Simulation summary

crystal & space group & case & theory & remark & result \\
\hline
Al vacancy near the interface of Si$_3$N$_4$ on polar Al$_{0.25}$Ga$_{0.75}$N surfaces & - & at 5.8 Å into Al$_{0.25}$Ga$_{0.75}$N off interface 1, the Al$_{0.25}$Ga$_{0.75}$N (0001) metal-polar face bordering Si$_3$N$_4$, with bonds to 4 N & TASK & one site in one model; not converged with the cell's size; the same calculation in HSE06 missed its lab check & effective correlation energy U (negative for negative-U behavior), charge state -2 0.51 eV \\
AlN & P6$_3$mc, #186 & ordered alloy with Te substituting for 1 of 8 N atoms, wurtzite, charge-neutral Al$_8$N$_7$Te supercell, space group P3m1, uniaxial tension along [0001], other stress components relaxed & DFT-r2SCAN & the structure may change to another form before the highest stress & separation of the aluminum–nitrogen neighbours most extended by the load at 9.4% applied tensile strain 2.489 Å; separation of the aluminum–nitrogen neighbours most extended by the load at 10% applied tensile strain 3.799 Å; separation of the aluminum–nitrogen neighbours most extended by the load at 12.5% applied tensile strain 3.934 Å; separation of the aluminum–nitrogen neighbours most extended by the load at 15% applied tensile strain 4.066 Å; separation of the aluminum–nitrogen neighbours most extended by the load at 17.5% applied tensile strain 4.196 Å; separation of the aluminum–nitrogen neighbours most extended by the load at 19% applied tensile strain 4.274 Å \\
Rh(111) (clean surface) & - & C atom (bonded to N and 3 C) of intact adsorbed tBuNH2, θ = 1.01 nm⁻² & RPBE ΔSCF on r²SCAN+rVV10 geometries & not checked against measurements; the hole is probably overscreened in this small cell & core-level C 1s binding-energy shift (relative to C bonded to N and 3 C in gaseous tBuNH2, after adding the adsorbate-free surface's work function) -0.17 eV \\
Ru(EtCp)2 adsorbed on fluorinated bixbyite In2O3(111), with 3.4 bridging F per nm² & - & coverage 0.56 per nm², intact & r²SCAN+rVV10 & - & net atoms-in-molecules (Bader) charge on the adsorbate 0.11 e; vacuum level shift upon adsorption -0.71 eV \\
diamond (C) & - & substitutional Sc, charge 0, spin 1/2, about Cs symmetry, nucleus: C with 3 C at 1.46 to 1.51 Å and 1 Sc at 1.86 Å, with the most spin, mean of 2 alike & PBEsol on HSE06 geometries & - & isotropic HFCC for ¹³C 23.6 MHz; ¹³C anisotropic hyperfine parameter b (A∥ = a + 2b) 33.8 MHz; Voronoi spin population of the atom 0.263 electrons \\
O adatom on Au(100) & - & - & DFT-PBEsol & not checked against measurements & adatom adsorption energy, E$_{ads}$ = E(slab+atom) − E(slab) − E(atom) -3.424 eV \\
HfO2 & Pca21 & C on O's site next to Mg on Hf's site, charge +1, spin 1/2, on the O site with 3 Hf at a mean 2.10 Å, about C1 symmetry, nucleus: Hf with 6 O at 2.10 to 2.26 Å and 1 C at 2.26 Å, 2.26 Å from the atom with the most spin & DFT-HSE06 & the electron may be partly the host's own & Voronoi spin population of the atom 0.057 electrons; integrated p spin density inside the atomic PAW sphere 0.002 electrons; d-orbital spin population in the atom's PAW sphere 0.055 electrons \\
alpha-GaN & - & defect pair of Ga-site Mg and Ga-site Zn, charge 0, spin 1, about Cs symmetry, nucleus: Ga with 4 N at 1.92 to 1.95 Å, 1.92 Å from the atom with the most spin, mean of 2 alike & PBEsol on HSE06 geometries & probably depends on the cell's size; not a gapped ground state in this method & C$_Q$(⁶⁹Ga) 5.30 MHz; Voronoi spin population of the atom 0.000 electrons \\
HfSiO4 & I41/amd & Sn on Hf's site, charge +1, spin 1/2, about C1 symmetry, nucleus: Si with 4 O at 1.60 to 1.66 Å, 1.66 Å from the atom with the most spin & PBEsol on HSE06 geometries & - & Voronoi spin population of the atom -0.004 electrons \\
Ni(CH2CHCH2)Cp adsorbed on Si-terminated NiSi2(111) precovered with 7.8 Cl per nm² & - & surface cell area 1.15 nm² & RPBE//rev-vdW-DF2 & a rough estimate, and no saddle; the path's top lies elsewhere & ΔE$_{pen}$ of the molecule through the layer, relative to the free gas-phase molecule 4.20 eV \\
amorphous Ga-Zn oxide (Ga:Zn = 2:1) & - & O atom (of a hydroxyl; neighbours Ga at 1.86 Å (which has 5 O), Ga at 1.93 Å (5 O); H at 0.994 Å; 0.99 Å from the defect) at interstitial H (charge -1; as a hydroxyl; nearest metals Ga at 2.4 Å, Ga at 2.4 Å, Ga at 2.7 Å, Zn at 2.8 Å and Ga at 3.1 Å) & r²SCAN ΔSCF & a learned potential made the glass; metals trap two of the electrons; includes a lasting rearrangement of the glass; without the cell's charged background, about 0.2 eV higher per unit of positive charge & core-electron binding energy shift ΔCEBE of O 1s from the O mean in the defect-free film 1.19 eV \\
Pt atom dissolved interstitially in amorphous Pd$_{80}$Si$_{20}$ & - & geometry-optimized from the largest cavities, site average & PBEsol on r²SCAN geometries & not checked against measurements; a learned potential made the glass & incorporation energy with respect to bulk Pt 0.45 eV \\